ωB97M-V/SMD//B3LYP-D4 predicts that the aqueous cleavage of the Si-C bond of SiF3-CH2SiH3 (a cluster model of SiC or SiCO) by water (helped by ethylenediamine) (3 additional explicit H₂O, etchant at 1 mol L⁻¹, associative reaction path) (remark: this method missed its lab check) has a Gibbs energy barrier at 25 °C (largest rise from the reactants or any minimum reached first) of 134.5 kJ/mol, a log10 of the Eyring rate per bond in s⁻¹ (25 °C, 1 mol/L of etchant) of -10.8 and a log10 of the second-order Eyring rate constant per bond in L mol⁻¹ s⁻¹ (25 °C, dilute limit) of -5.5.

RPBE//r2SCAN+rVV10 gives the reaction NH3(g) → N(surface) + 3/2 H2(g) on N-covered Ag(111) at a coverage of 1.2 N atoms/nm², starting from the clean surface (surface area of 0.86 nm² per cell) (remark: r2SCAN+rVV10 missed its lab check) a mean reaction energy (from zero up to this coverage) of 4.13 eV.

HSE06 on r2SCAN geometries predicts that an O atom (bonded to 1 In and 2 Ga; 3.91 Å from the defect) at an O vacancy (charge 0; the missing O was bonded to 1 In and 2 Ga; nearest metals Ga at 1.5 Å, In at 1.8 Å, Ga at 2.3 Å, Ga at 3.2 Å and Ga at 3.4 Å) in a-In-Ga-O (cation ratio In:Ga = 1:5) (remark: such values missed their lab check; a learned potential made the glass) has a quadrupole coupling C_Q of ¹⁷O of 6.04 MHz.

LAK ΔSCF on r2SCAN geometries gives a Ga atom (with a share of the trapped electrons; neighbours O at 1.84, 1.96 and 1.97 Å; nearest metal Zn at 2.44 Å; 1.64 Å from the defect) at an O vacancy holding one H (charge -1; as H on metal; the missing O was bonded to 2 Ga and 2 Zn; nearest metals Ga at 1.6 Å, Zn at 1.7 Å, Zn at 2.0 Å, Ga at 2.5 Å and Zn at 3.4 Å) in amorphous InGaZnO4 cooled from the melt at 3 K/ps (remark: not checked against measurements; a learned potential made the glass; it may ionize in a larger cell; metals trap two of the electrons, and in HSE06 such forms are almost never as stable as charge +1; without the cell's charged background, about 0.2 eV higher per unit of positive charge) a core-level Ga 2p binding-energy shift (relative to its element's mean in the defect-free film) of -0.76 eV.

finite-field PBEsol predicts that those unreacted O-H bonds that were held in place (5 per cell) around the step O-HfCl3* + H → O-HfCl2* + HCl (earlier: HfCl4 binds at O-H and loses Cl as HCl) on α-cristobalite SiO2(101) with a single-silanol density of 4.9 nm⁻² (in-plane cell area of 1.6 nm²) (remark: not checked against measurements; the product may have lower forms; each bond is taken as a local mode) has a summed infrared intensity of their stretches (after the step, field normal to the surface) of 163 km/mol.

r²SCAN gives Mn_Si at the coincidence-site-lattice interface between Si-terminated CoSi2(111) and N-terminated wurtzite AlN(000-1) (area per solute 1.10 nm², supercell with 9:13 surface cells, rotation angle 13.9°, in-plane strains in AlN of 0.7% and 0.7%) (remark: not checked against measurements; an idealized interface, with no sites tried inside the AlN) a segregation energy from a substitutional site in bulk CoSi2 (negative if bound) (most stable site) of -1.27 eV.

ωB97M-V/SMD//B3LYP-D4 predicts that the aqueous oxidation of the Ge-Ge bond of Ge(OGeH3)3-GeH3 (a cluster model of germanium under its native oxide) by H2O2 (with 3 extra water molecules treated explicitly, 1 mol L⁻¹ etchant, oxidation via a multistep mechanism) (remark: this method missed its lab check; ωB97M-V's barriers for Ge and SiGe are far above those from measured etch rates) has a Gibbs energy barrier at 25 °C (largest rise from the reactants or any minimum reached first) of 121.9 kJ/mol, a log10 of the Eyring rate per bond in s⁻¹ (25 °C, 1 mol/L of etchant) of -8.6 and a log10 of the second-order Eyring rate constant per bond in L mol⁻¹ s⁻¹ (25 °C, dilute limit) of -8.6.

r²SCAN predicts that O interstitial close to the Si(111)/SiO2 interface (0.6 Å into Si from interface 1, 2 Si bonds at q = 0, 2 Si bonds at q = -2) (remark: one site in one model; its rebonding leaves an atom further out short of a bond; its depth differs with its charge; the same calculation in HSE06 missed its lab check) has an effective correlation energy U (charge -1) of -2.21 eV.

G0W0@ωB97X-D3(BJ)//ωB97X-D3(BJ) gives gaseous SiI(OMe)3 (name: iodotrimethoxysilane) a binding energy of occupied level 7 (counted from the highest, with levels of like energy grouped) of 15.4 eV, a binding energy of occupied level 8 (counted from the highest, with levels of like energy grouped) of 15.6 eV, a binding energy of occupied level 9 (counted from the highest, with levels of like energy grouped) of 16.0 eV, a binding energy of occupied level 10 (counted from the highest, with levels of like energy grouped) of 16.1 eV, a binding energy of occupied level 11 (counted from the highest, with levels of like energy grouped) of 16.9 eV and a binding energy of occupied level 12 (counted from the highest, with levels of like energy grouped) of 18.2 eV.

harmonic transition-state theory on optB88-vdW//rev-vdW-DF2 predicts that the Ni(CH2CHCH2)2* → Ni(CH2CHCH2)* + CH2CHCH2* step on a mixed Ni/Si-terminated NiSi(111) slab carrying 2.6 co-adsorbed H per nm² (in-plane cell area 1.16 nm²) (remark: the same calculation in rev-vdW-DF2 missed its lab check on clean surfaces' barriers; the layer rearranges into a higher form than its reference, and a lower one may exist; may be too fast, as any rise to the separated fragments isn't counted) has a log10 of the forward rate constant in s⁻¹ (200 °C) of 6.7, a log10 of the forward rate constant in s⁻¹ (300 °C) of 7.7, a log10 of the forward rate constant in s⁻¹ (400 °C) of 8.5 and a log10 of the reaction probability per collision from the gas (300 °C, if the layer doesn't block it) of 0.0.

HSE06 on r2SCAN geometries predicts that a Ga atom (with a share of the trapped electrons; neighbours O at 1.88, 1.95 and 1.97 Å; nearest metal Ga at 2.41 Å; 2.88 Å from the defect) at interstitial H (charge -1; as a hydroxyl; nearest metals Ga at 2.5 Å, Zn at 2.5 Å, Ga at 2.6 Å, Ga at 2.7 Å and Ga at 2.9 Å) in a-Ga-Zn-O (cation ratio Ga:Zn = 5:1) (remark: such values missed their lab check; a learned potential made the glass; metals trap two of the electrons) has a quadrupole coupling C_Q of ⁷¹Ga of -27.2 MHz and a field-gradient asymmetry η of 0.51.

r2SCAN on r2SCAN+rVV10 geometries predicts that the reaction Si-Si + NH3 → Si-NH2 + H-Si of one molecule with one Si-Si bond in amorphous SiOₓ with x = 1.75 (modelled as Si40O70) (at one 2.37 Å bond picked for a low transition state, with the attacked Si bonded to 2 O and 2 Si, and the leaving Si to 3 O and 1 Si at angles of 103°, 112° and 117° to the bond) (remark: barely checked against measurements; the glass is a bond-switching model; other bonds change too; probably about 0.2 eV too low, to judge by coupled cluster on molecules) has a transition-state energy (relative to the free gas and the empty glass) of 2.32 eV and an activation barrier (from the molecule's lowest state beside the bond) of 2.53 eV.

ωB97M-V//r2SCAN+rVV10 predicts that the reaction Mg* + NMe3(g) → Mg(NMe3)* at a top Mg atom (originally bonded to 5 F) on MgF2(110) (surface area of 1.58 nm² per cell) (remark: not checked against measurements) has a reaction energy of the ligand's uptake of -1.42 eV.

HISS predicts that V_O + H near the Al2SiO5/GaN(0001) interface (amorphous Al2SiO5 on GaN(000-1) (N face), interface no. 2, 1.1 Å from the interface into the Al2SiO5) (remark: one site in one model; a lower structure may be missing; the passivant doesn't stay bonded at the defect; includes a wider rearrangement of the stack; its depth differs with its charge; not checked against measurements) has a passivation reaction energy (negative if exothermic) exchanging atoms with H2 molecules (Fermi level at mid-gap of GaN) of -1.76 eV.

r²SCAN predicts that Y migration by the vacancy mechanism in NbN (P-6m2) (on Nb's site, paired with a vacancy of Nb) (remark: not checked against measurements) has a solute-vacancy binding energy (positive if they attract) of 0.82 eV.

r2SCAN+rVV10 gives the reaction Ta-N + CH3OH → Ta-OCH3 + H-N of one molecule with one Ta-N bond in Ta3N5 glass (single representative site, r(Ta–N) = 2.04 Å, 6 N on the attacked Ta, 4 Ta on the leaving N, angles to the bond 99°/112°/127°) (remark: this method missed its lab check on reaction energies; a learned potential made the glass; other bonds change too; the search is unsure in glasses with a metal; the molecule splits at another bond first; the attacked bond doesn't fully break) a free energy of reaction (each gas at 1 bar, 25 °C) of 1.71 eV, a free energy of reaction (each gas at 1 bar, 400 °C) of 2.50 eV and a free energy of reaction (each gas at 1 bar, 900 °C) of 3.50 eV.